Simulation summary

DFT (PBEsol) gives AgGaSe2O8 in C2/m (+1.2% uniaxial strain along [001]) an E_strained − E_unstrained of 0.047 meV/atom and a uniaxial normal stress (compression negative) of 0.420 GPa.
PET-OMat-S (machine-learned potential) gives scheelite CaWO4 (+3% biaxial strain in the (100) plane, other dimensions held) an E_strained − E_unstrained of 11.30 meV/atom and a mean in-plane normal stress in the tension-positive convention of 4.167 GPa.
PET-OMAD-S+D3(BJ) (machine-learned potential) predicts that delafossite CuAlO2 in R-3m (+1% uniaxial strain along [1-100]) has an E_strained − E_unstrained of 0.842 meV/atom and a uniaxial normal stress (compression negative) of 2.722 GPa.
DFT (PBEsol) gives TaAs2 in C2/m (+3% uniaxial strain along [010], other dimensions held) an E_strained − E_unstrained of 11.06 meV/atom and a uniaxial normal stress (compression negative) of 6.493 GPa.
PET-OMAD-S (machine-learned potential) gives Ag10AlCd in C2/m (-0.75% biaxial strain in the (010) plane) an E_strained − E_unstrained of 0.980 meV/atom and a mean in-plane normal stress in the tension-positive convention of -1.248 GPa.
DFT (PBEsol) gives PbSi6CGe6 in Cm (+0.5% biaxial strain in the (001) plane) an E_strained − E_unstrained of 0.527 meV/atom and a mean in-plane normal stress in the tension-positive convention of 0.866 GPa.
MACE-MPA-0 (machine-learned potential) gives CoPdNi3 in Imm2 (+2.4% uniaxial strain along [001], other dimensions held) an E_strained − E_unstrained of 6.015 meV/atom and a uniaxial normal stress (compression negative) of 6.420 GPa.
r2SCAN+rVV10 predicts that BaGe4O9 in P321 (-0.8% biaxial strain in the (11-20) plane) has an E_strained − E_unstrained of 0.939 meV/atom and a mean in-plane normal stress in the tension-positive convention of -1.437 GPa.
r2SCAN+D3(BJ) gives ordered Ga0.75Al0.25Te0.25Se0.75 in P3m1 (+1% biaxial strain in the (0001) plane) an E_strained − E_unstrained of 1.775 meV/atom and a mean in-plane normal stress in the tension-positive convention of 1.100 GPa.
r2SCAN meta-GGA predicts that Ta2V3W in R-3m (-1% biaxial strain in the (11-20) plane) has an E_strained − E_unstrained of 3.579 meV/atom and a mean in-plane normal stress in the tension-positive convention of -3.770 GPa.
GFN1-xTB (tight binding) gives Si2CN4 in Aea2 (-1.5% biaxial strain in the (010) plane) an E_strained − E_unstrained of 3.564 meV/atom and a mean in-plane normal stress in the tension-positive convention of -2.662 GPa.
PET-OMat-S (machine-learned potential) gives Zr8MnNi in C2/m (-0.75% uniaxial strain along [010]) an E_strained − E_unstrained of 0.378 meV/atom and a uniaxial normal stress (compression negative) of -0.786 GPa.
r2SCAN+D3(BJ) gives C6H8N10O10 in P-1 (+1.6% biaxial strain in the (010) plane, other dimensions held) an E_strained − E_unstrained of 1.005 meV/atom and a mean in-plane normal stress in the tension-positive convention of 0.967 GPa.
rigid-ion Morse (force field) gives Ruddlesden–Popper Sr3Ti2O7 (-3% biaxial strain in the (110) plane) an E_strained − E_unstrained of 23.30 meV/atom and a mean in-plane normal stress in the tension-positive convention of -9.969 GPa.
SevenNet-0 (machine-learned potential) gives Zr3As4 in I-43d (-1.6% uniaxial strain along [001]) an E_strained − E_unstrained of 1.342 meV/atom and a uniaxial normal stress (compression negative) of -1.388 GPa.
PET-OMAD-S (machine-learned potential) predicts that CuTi2Sb3 in P-4m2 (+5.4% shear strain between [100] and [001]) has an E_strained − E_unstrained of 8.312 meV/atom and a shear stress component of 2.496 GPa.